Computed values

## wurtzite CdSe in P63mc, Mg on Cd's site
HSE06 hybrid DFT results
closest magnesium–selenium distance, charge state 0: 2.57 Å
Mg dopant offset from the lattice site at q = 0: 0.01 Å